Computed values

Bi-doped Si3Ge (P-4m2, 0.521% of Si sites substituted, 1.9×10²⁰ cm⁻³), ordered alloy, periodic array of neutral dopants, site beside 2 Si and 2 Ge, at the undoped r2SCAN lattice, site symmetry mm2, no spin-orbit coupling; TASK on r2SCAN geometries (remark: not checked against measurements; another form is close in energy, and other methods may prefer it); energy of the conduction valley at 0.33 of the way from Γ to Z relative to the band edge (undoped host) 0.254 eV; change on doping in the energy of the conduction valley at 0.33 of the way from Γ to Z relative to the band edge -0.023 eV